First-principles data

crystal	case	method	remark	result
vitreous Ga2O3	reaction Ga-O + HF → Ga-F + H-O of one molecule with one Ga-O bond, one bond selected for low ETS, r = 1.84 Å, CN(attacked Ga) = 4 O, CN(leaving O) = 3 Ga, θ(Ga–O–Ga) = 94° and 118° relative to the bond	PBE0-D3(BJ) on r2SCAN+rVV10 geometries	barely checked against measurements; a learned potential made the glass; probably about 0.2 eV too low, to judge by coupled cluster on molecules; the search is unsure in glasses with a metal; the attacked bond doesn't fully break	E(TS) − E(free molecule) − E(empty glass) -0.22 eV; activation energy relative to the molecule's lowest-energy state next to the bond 0.12 eV
an α-In2Se3-type monolayer of GaInSeTe2 (Te-Ga-Se-In-Te from the bottom)	the polar form is the one with its fourfold metal below, in a form with sixfold metals and the middle anion centred (AbCaB), on its own relaxed lattice	r2SCAN+rVV10	not checked against measurements; the gap closes away from the polar form, so it's sensitive to the k-mesh	E − E_polar 652.06 meV per 5-atom cell